First-principles data

| formula | symmetry | system | theory | result |
|---|---|---|---|---|
| Hf₅MoFe₄ intermetallic | P4/mmm, no. 123 | (110)-oriented surface, 8.8 Å thick film | r2SCAN meta-GGA | density of states within about 0.2 eV of the Fermi level 0.870 states/eV per atom; spin polarisation near the Fermi level -25.99 %; largest spin moment on one atom 2.409 μB |
| PtAg intermetallic | - | slab cut parallel to the (110) plane, parent-cubic {100} orientation, with a thickness of about 8 Å | DFT (PBEsol) | density of states within about 0.2 eV of the Fermi level 0.746 states/eV per atom |
| MgTiTa intermetallic | P4/nmm, no. 129 | (110)-oriented surface, 4.6 Å thick film | HSEsol | density of states within about 0.2 eV of the Fermi level 1.044 states/eV per atom |
| TaNiSi (tantalum nickel silicide) | P6̄2m, no. 189 | (101̄0)-oriented surface, 15.9 Å thick film | BEEF-vdW | density of states within about 0.2 eV of the Fermi level 0.771 states/eV per atom |
| WReS3Se | Cm | sheet, 3 layers | r2SCAN meta-GGA | density of states within about 0.2 eV of the Fermi level 0.458 states/eV per atom |
| Zr₂TiVN₄ (zirconium titanium vanadium nitride) | R3m, no. 160 | - | HSE06 hybrid DFT | density of states within about 0.2 eV of the Fermi level 0.367 states/eV per atom |
| FePt₅Zn₄ intermetallic | P4/mmm, no. 123 | (110)-oriented surface, 4.0 Å thick film | r2SCAN+rVV10 | density of states within about 0.2 eV of the Fermi level 0.438 states/eV per atom; spin polarisation near the Fermi level -20.73 %; largest spin moment on one atom 3.429 μB |
| Fe₃AlGe (iron aluminum germanide) | - | slab cut parallel to the (101̄1) plane, with a thickness of about 8 Å, orientation given in the ordered crystal's own axes | HSE06 hybrid DFT | density of states within about 0.2 eV of the Fermi level 0.416 states/eV per atom; spin polarisation near the Fermi level 0.18 %; largest spin moment on one atom 2.837 μB |
| FeSi2 | P4/mmm | (101) surface, 7.1 Å film | DFT (PBEsol) | density of states within about 0.2 eV of the Fermi level 0.500 states/eV per atom |
| Hf₂Ti₂BiSb (hafnium titanium bismuth antimonide) | I4mm, no. 107 | - | DFT (PBEsol) | density of states within about 0.2 eV of the Fermi level 0.608 states/eV per atom |
| Mg6AuBi2 | P-62m | (10-10) surface, 13.2 Å film | HISS | density of states within about 0.2 eV of the Fermi level 0.106 states/eV per atom |
| Y2PdGa | P4/mmm | - | WC | density of states within about 0.2 eV of the Fermi level 0.574 states/eV per atom; mean Fermi velocity 4.081 10⁵ m/s |
| AgCu2 | I4/mmm | - | mBEEF | density of states within about 0.2 eV of the Fermi level 0.275 states/eV per atom; mean Fermi velocity 10.79 10⁵ m/s |
| Ti₄GeC₂Bi (112̄0) | P6̄m2, no. 187 | 4.7 Å thick film | r2SCAN meta-GGA | density of states within about 0.2 eV of the Fermi level 0.459 states/eV per atom |
| CuFe₂S₃ (copper iron sulfide) | Pnma, no. 62 | (010)-oriented surface, 9.6 Å thick film | r2SCAN meta-GGA | density of states within about 0.2 eV of the Fermi level 0.412 states/eV per atom |
| Pt₂ZnGa₂ intermetallic | P4/mbm, no. 127 | (100)-oriented surface, 13.9 Å thick film | HSE06 hybrid DFT | density of states within about 0.2 eV of the Fermi level 0.301 states/eV per atom |